monoclinic In$_4$Ga$_4$As$_7$P (Pm, monoclinic) by GGA-PBE → energy of mixing from InGaAs2 and InGaP2 in the Amm2 structure 4.536 meV/atom